DFT results

Within BEEF-vdW, Al₃CuTe₅ (space group P1, triclinic) is found to have a formation energy of -0.39 eV per atom.
Within r2SCAN meta-GGA, LaMn3AlN4 (space group C2/m) is found to have a formation energy of -1.00 eV per atom.